Zr_ad on free-standing ML 2H-MoS2 by rev-vdW-DF2 (remark: the same atoms are lower as another defect; not checked against measurements) => binding energy of the free neutral atom to the sheet (positive if bound) 3.42 eV